formula  symmetry  system  theory  remark  result
Si4CGe3  C2  neutral Cu at an interstitial site, 64-atom supercell, elemental reference states  DFT-LDA  doubtful: it includes the strain energy of another functional's geometry  E_f 1.33 eV
antiferrodistortive SrTiO3  -  F-on-O substitution (6-fold site), dopant: F, 4.17%  r2SCAN meta-GGA  -  a-axis lattice constant 5.529 Å; length of lattice vector c 7.886 Å; average bond length at the dopant site (2 nearest neighbors) 2.114 Å; volumetric strain based on volume per atom 0.668 %
cotunnite-type MnF2 (001)  -  13.7 Å slab  r2SCAN+rVV10  not the ground state  highest spin moment of any atom 4.413 Bohr magnetons
Zr3InC  Cmcm  Ga-on-In substitution, 1 in every 6 substituted  PET-OMat-S (machine-learned potential)  -  substitution energy E_sub -0.44 eV
Ta2V3Ni  R-3m  Mn-on-Ta substitution, 1 in every 8 substituted  GGA-PBEsol  -  a-axis lattice constant 4.838 Å; length of lattice vector c 12.34 Å; average bond length at the dopant site (16 nearest neighbors) 2.891 Å; volumetric strain based on volume per atom -1.377 %
PbCdSn2S4  Pm  -  PBEsol0  doubtful: the k-points may have missed a band edge, or a crossing of bands  calculated largest Eg near the Fermi energy 1.097 eV; calculated energy of the lowest unoccupied state relative to the highest occupied state 1.097 eV
Fe3PtNi2  Pmma  -  GGA-PBEsol  -  a-axis lattice constant 3.635 Å; lattice parameter b 3.624 Å; length of lattice vector c 10.65 Å; ρ 11.37 g/cm3; average nearest-neighbor distance ⟨dNN⟩ 2.498 Å; shortest nearest-neighbor distance 2.463 Å
Fe3InPb2  Cmmm  -  GGA-PBEsol  -  calculated bandgap 0.00 eV
TlInSe (100)  C2/m  16.2 Å slab  DFT-LDA  doubtful: it includes the strain energy of another functional's geometry  E_surf 0.36 J/m2
kaolinite (H4Al2Si2O9)  -  atomically thin sheet, number of layers: 2  r2SCAN meta-GGA  -  calculated bandgap 2.54 eV
Ag12In3Sn  Fmmm  neutral Ag-on-In antisite defect (site 1 of 2), 32-atom supercell  GGA-PBEsol  -  near-Fermi-level density of states (DOS, window half-width ≈ 0.4 eV) 0.307 states/eV per atom
TiV5 (100)  Cmmm  6.4 Å slab  HSEsol  -  calculated bandgap 0.00 eV